First-principles data

At the DFT (PBEsol) level, rhombohedral ordered Hg0.4Zn0.6S (11-20) (R3m, no. 160) (3.9 Å film) shows a surface energy σ of 0.26 J m⁻².